Simulation summary

- Ba₄SbTe₂Cl (I4/mmm): GGA-PBEsol (remark: without LO-TO splitting) ω_max(Γ) 113 cm-1
- Au₇Ag₂In₂ (C2/m), +1% uniaxial strain along [001]: r²SCAN (remark: doubtful) length of lattice vector a 9.045 angstrom, lattice constant b 9.825 angstrom, c 5.399 angstrom, shortest Au–neighbor distance in the first coordination shell 2.742 angstrom, largest Au–ligand distance in the first coordination shell 3.402 angstrom
- Sr2ScAgO6 (Fm-3m): vdW-DF (remark: doubtful) directional harmonic mean hole mass ⟨1/m_h*⟩⁻¹ 1.317 m_0
- W₃GeSi₅ (I4mm): r²SCAN+rVV10 N(E) within ~0.2 eV of E_F 0.077 states/eV per atom
- K₂TlPO₄ (Imm2): MACE-MPA-0 (machine-learned potential) arithmetic mean of the Voigt and Reuss shear moduli 11.75 GPa, aggregate Young's modulus Y (VRH) 31.41 GPa, Poisson's ratio (Hill) 0.337, polycrystalline P-wave velocity 3.332 km/s, transverse acoustic velocity v_T in polycrystalline form 1.652 km/s, elastic-constant Debye temperature T_D 209.8 K
- CoAu₃In₄ (P3̄m1): r²SCAN N(E) within ~0.2 eV of E_F 0.500 states/eV per atom
- hexachlorobenzene (C₆Cl₆): DD-PBE0 calculated energy band gap 5.8 eV
- KGaOSe (Pmm2): r²SCAN formation enthalpy -1.3 eV per atom
- Ca₄Pd₂Au (R3̄m): GGA-PBEsol volume per atom 25 Å³/atom
- Nb₄MoGa (P4/mcc): OFR2 N(E) within ~0.4 eV of E_F 1.060 states/eV per atom
- Ti2TaCo (I4/mmm): PET-OMat-S (machine-learned potential) formation enthalpy -0.1 eV per atom
- Pd₂Pt₆In (Imm2), +1.5% biaxial strain in the (100) plane: r²SCAN+SOC N(E) within ~0.2 eV of E_F 0.954 states/eV per atom
- CsK2AsO4 (I-42m), +0.5% uniaxial strain along [110]: HSE06 length of lattice vector a 6.413 angstrom, c 8.026 angstrom, ρ 3.522 g/cm^3, average nearest-neighbour interatomic distance 2.133 angstrom, shortest Cs–neighbor distance in the first coordination shell 3.262 angstrom, largest Cs–ligand distance in the first coordination shell 3.361 angstrom
- AlVO₄ (Cmcm): r²SCAN directional harmonic mean hole mass ⟨1/m_h*⟩⁻¹ 1.935 m_0, arithmetic mean of the Voigt and Reuss shear moduli 75.22 GPa, aggregate Young's modulus Y (VRH) 186.9 GPa, Poisson's ratio (Hill) 0.242, polycrystalline P-wave velocity 7.789 km/s
- BiCl₅ (P6₃/mmc): MS0 CBM effective mass 0.43 m_0
- Ga₄NAs₃ (Cm): GGA-PBEsol volume per atom 19 Å³/atom